We ran r2SCAN meta-GGA on zinc on the silver site in MgAg2SnS4 (P-42m, No. 111) (1 in 8) and found that its lattice constant a is 5.696 Å, its lattice parameter c is 5.858 Å, its average distance from the dopant site to its 4 nearest neighbors is 2.358 Å and its ΔV_atom/V_atom is -0.454 %.